tetragonal yttrium zirconium arsenide (YZrAs) (I4/mmm); PET-OMAD-S (machine-learned potential); volume: 21.4 Å³/atom